Ba3Sc4O9 (space group R-3); vdW-DF-C09 (remark: doubtful: it includes the strain energy of another functional's geometry); E_f: -3.63 eV per atom
Ti2Cu7 (space group C2/m); DFT-LDA (remark: doubtful: it includes the strain energy of another functional's geometry); E_f: -0.05 eV per atom
CuY2PSe2 (space group I-4m2); DFT-LDA; E_f: -1.02 eV per atom
InMnVF6 (space group P-31c); MS-B86bl (remark: doubtful: it includes the strain energy of another functional's geometry); E_f: -2.39 eV per atom
Hf3S (space group P6322); DFT (PBEsol); E_f: -0.70 eV per atom
Be3HgS4 (space group P-43m); PET-OMAD-S (machine-learned potential); E_f: -0.79 eV per atom
AgCd2GaSe4 (space group Cm); r2SCAN meta-GGA; E_f: -0.60 eV per atom
Sc2Al2B3N7 (space group Imm2); vdW-DF-C09 (remark: doubtful: it includes the strain energy of another functional's geometry); E_f: -1.30 eV per atom
Au2AgSn6 (space group C2/m); SCAN+rVV10 (remark: doubtful: it includes the strain energy of another functional's geometry); E_f: -0.03 eV per atom
Y4PtNi3 (space group I4/mmm); SevenNet-l3i5 (machine-learned potential); E_f: -0.60 eV per atom
SnPtS4 (space group Imma); SG4; E_f: -0.42 eV per atom
Mn4Pd8MgGaBi2 (space group C2/m); MACE-MPA-0 (machine-learned potential); E_f: -0.34 eV per atom
TiCo6Al5 (space group Cmmm); SevenNet-l3i5 (machine-learned potential); E_f: -0.65 eV per atom
Ti2Al2WRu3 (space group P4mm); rev-vdW-DF2 (remark: doubtful: it includes the strain energy of another functional's geometry); E_f: -0.49 eV per atom
Zr2Ti2Ge3 (space group C2/m); PET-OMAD-S (machine-learned potential); E_f: -0.41 eV per atom
tungsten(VI) oxytetrabromide (WOBr4) (space group I4); optPBE-vdW; E_f: -1.21 eV per atom; vs experimental value: formation enthalpy = -548 kJ/mol, or -0.947 eV/atom (tetragonal)
CaP2S4 (space group I4/m); r2SCAN meta-GGA; E_f: -0.31 eV per atom
Ag2CeN2 (space group P-3m1); HSE06 hybrid DFT (remark: doubtful: it includes the strain energy of another functional's geometry); E_f: -0.31 eV per atom
Ti5Zr (space group Amm2); vdW-DF2 (remark: doubtful: it includes the strain energy of another functional's geometry); E_f: 0.05 eV per atom
GaAl7P2As6 (space group Pm); OFR2 (remark: doubtful: it includes the strain energy of another functional's geometry); E_f: -0.55 eV per atom
Sr2Ni2Al (space group Immm); DFT (PBEsol); E_f: -0.17 eV per atom
NbW2Re4 (space group I4mm); PET-OMat-S (machine-learned potential); E_f: 0.09 eV per atom
IrCo2Ni2Si10 (space group R3m); r2SCAN meta-GGA; E_f: -0.43 eV per atom
ZrTi3Pd4In2Sb2 (space group C2); r2SCAN meta-GGA; E_f: -0.66 eV per atom